LaTiO2N [P212121], F on O's site
functional: derived from HSE06+D3, and from a hydrogen-like model (on r²SCAN's band mass), and from the study of a defect (r²SCAN, against HSE06's band edges)
formation energy of the ionised donor at the conduction-band bottom: 1.45 eV

Ge4Se3S [Pmn21], point defect Br(Se)
functional: derived from HSE06, and from the study of a defect (r²SCAN, against HSE06's band edges)
formation energy of the ionised donor at the conduction-band bottom: 1.70 eV

BaSr3HfTiO8 [Amm2], point defect La(Sr)
functional: derived from HSE06, and from the study of a defect (r²SCAN, against HSE06's band edges, with one trapped carrier's self-interaction removed)
formation energy of the ionised donor at the conduction-band bottom: 0.21 eV